DFT results

Q: What does rev-vdW-DF2 give for ZrHCl<sub>3</sub> at Al-terminated ZrAl<sub>3</sub>(110) (D0₂₃ phase)?
A: The minimum bond length from adsorbed-species zirconium to surface aluminum is 2.96 Å, the shortest Zr_ads–Zr_surf distance is 2.98 Å, the minimum bond length from adsorbed-species chlorine to surface aluminum is 2.39 Å, the minimum bond length from adsorbed-species hydrogen to surface aluminum is 1.75 Å, the largest Zr-Cl bond length inside the adsorbate is 2.57 Å and the d(Zr–H) in the adsorbate is 2.01 Å.